Simulation summary

chlorine-terminated m-HfO2(-111) with a Cl surface density of 9.2 nm⁻², reaction Hf(SCH3)3* + Cl* + CH3SH(g) → Hf(SCH3)4* + HCl(g) at a top Hf atom (originally bonded to 4 O and 3 Cl), cell area 1.31 nm² | RPBE//r2SCAN+rVV10 (remark: not checked against measurements; includes the strain of a crowded layer; may include a rearrangement of the surface) | ΔE_uptake of the ligand: 1.10 eV
α-AlF3 (11-20), reaction Al* + F* + HI(g) → AlI* + HF(g) at a top Al atom (originally bonded to 5 F), cell area 1.39 nm² | rev-vdW-DF2//r2SCAN+rVV10 (remark: not checked against measurements) | ΔE_uptake of the ligand: 0.38 eV